## orthorhombic MnPtCr2O8 [Cmmm]
r²SCAN+U results
magnetisation: 0.099 T
spin polarisation at Fermi level: 100 %

## CsPt(PO4)2 [R-3]
r²SCAN results
magnetisation: 0.063 T
spin polarisation at Fermi level: -50 %

## orthorhombic Fe5Co6Al [Immm]
r²SCAN results
magnetisation: 2.10 T
spin polarisation at Fermi level: 47 %

## tetragonal NaSr2UF8 [I4/mmm]
r²SCAN+U results
magnetisation: 0.19 T

## rhombohedral La2CuZnO6 [R-3]
r²SCAN results
magnetisation: 0.099 T
spin polarisation at Fermi level: 96 %

## triclinic Ni2Mn3Cr(PO4)6 [P1]
r²SCAN+U results
magnetisation: 0.028 T

## tetragonal MoFeCo6 [P4/mmm]
r²SCAN results
magnetisation: 1.29 T
spin polarisation at Fermi level: -58 %

## tetragonal Ti2Co5GaB2 [P4/mbm]
r²SCAN results
magnetisation: 0.17 T
spin polarisation at Fermi level: 70 %

## triclinic Li8Mn2Pd2O11 [P1]
r²SCAN+U results
magnetisation: 0.34 T

## tetragonal MnPd2Cu [P4/mmm]
r²SCAN results
magnetisation: 0.95 T
spin polarisation at Fermi level: 0.0 %

## tetragonal MnPaGe2O8 [I-4m2]
r²SCAN+U results
magnetisation: 0.32 T
spin polarisation at Fermi level: 59 %

## tetragonal Ti12CoZn3 [P4/mmm]
r²SCAN results
magnetisation: 0.072 T
spin polarisation at Fermi level: 5 %

## orthorhombic La2Zn3Si [Fmmm]
r²SCAN results
magnetisation: 0.067 T
spin polarisation at Fermi level: 32 %

## rhombohedral Ti3CoBe8 [R3m]
r²SCAN results
magnetisation: 0.28 T
spin polarisation at Fermi level: -45 %

## monoclinic Rh2Pd4Pt5 [C2/m]
r²SCAN results
magnetisation: 0.43 T
spin polarisation at Fermi level: -11 %

## tetragonal Ni4Cu [I4/m]
r²SCAN results
magnetisation: 0.57 T
spin polarisation at Fermi level: -68 %